transition-state theory on HSE06-D3(BJ)//r2SCAN+rVV10 predicts that CF3C2H4SH adsorbed on amorphous Al2O3 surface with an OH density of 7.2 nm⁻² (1.11 nm² cell, gas at 10 Pa) (remark: not checked against measurements; one patch of a glass that a learned potential made; the slab has a lower form) has a log10(equilibrium coverage) of the molecularly adsorbed species at 250 °C, as a fraction of sites and with reactions neglected of -5.4.
scalar-relativistic LDA gives an isolated system of two neutral barium atoms (lowest electronic state found, relative to the separate atoms) (remark: not checked against measurements) a pair interaction energy at an interatomic distance of 2.4 Å of 2.501 eV, a pair interaction energy at an interatomic distance of 2.6 Å of 1.018 eV, a pair interaction energy at an interatomic distance of 2.8 Å of 0.347 eV, a pair interaction energy at an interatomic distance of 3 Å of 0.034 eV and a pair interaction energy at an interatomic distance of 3.25 Å of -0.136 eV.
HSE06 gives N on O's site in amorphous InGaZnO4 of low density (5.24 g/cm³) (at an O site originally bonded to Zn at 2.00 Å, In at 2.04 Å, In at 2.05 Å) (remark: a learned potential made the glass; not checked against measurements, and a related check on crystals missed; one site in one model) a ΔE for filling V_O with ½N2 (q = 0 → -1, EF = E_CBM, negative if favorable) of 0.95 eV and a ΔE for filling V_O with ½N2 (q = +2 → -1, EF = E_CBM, negative if favorable) of 0.69 eV.
r²SCAN predicts that one impact of a neutral 5 eV H atom on adsorbate-free buckled-dimer Si(100)-p(2×2) surface (incident along the normal, aimed at a point 0.1 Å from the highest Si atom, on a line that passes 0.10 Å from Si at the top and 1.82 Å from Si 1.4 Å below the top, slab at 0 K, at the moment of the greatest force on the projectile) (remark: not checked against measurements; one trajectory, not a mean) has a system potential energy measured from that of the unperturbed target and the free projectile of 4.74 eV.
ωB97M-V/SMD//B3LYP-D4 gives the first intermediate in the aqueous cleavage of the Si-C bond of Si(OH)3-CH2SiH3 (a cluster model of SiC or SiCO) by HF with H3O⁺ (3 further explicit waters, etchant at 1 mol/L, its parts already together, dissociative path; at this point: with the bond whole) a Wiberg bond index (WBI) for the Si-C bond to the departing group of 0.40, a central Si atomic charge (IAO) of 1.96 e and an IAO partial charge of the leaving carbon atom of -1.03 e.
r2SCAN+rVV10 on rescaled rev-vdW-DF2 geometries gives Mo in place of one Co atom in the top plane of the ferromagnetic Co(0001) surface (remark: the same calculation in rev-vdW-DF2 missed its lab check on pure metals) a substitution energy of Mo for Co relative to solid Mo and ferromagnetic bulk Co of 1.37 eV and a segregation energy relative to the equivalent site 4.0 Å below the surface (negative if this site is favored) of 0.15 eV.
one-shot HSE06 on r2SCAN+rVV10 orbitals and geometries predicts that an m-Hf0.5Zr0.5O2 (010) slab in vacuum (P21/c, 6 cation layers) (Hf and Zr in alternate planes, bare) (remark: not checked against measurements; the k-mesh can miss a band edge) has a bulk-referenced electron affinity (average of the two surfaces) of 3.45 eV.
rev-vdW-DF2 gives the reaction CH3CH2CH* → CH3CH2C* + H* on Mo/N-terminated β-Mo2N(001) (remark: this method missed its lab check) a forward barrier Ea,fwd, referenced to the adsorbed reactant of 0.03 eV.